DFT results

With r²SCAN+U+rVV10, we obtain for RbMnIBr2 in P21/m a magnitude of m_s(Mn) with SOC of 4.42 μB. With r²SCAN+U+rVV10, we obtain for VFrBr3 in P63/mmc a magnitude of m_s(V) with SOC of 2.55 μB.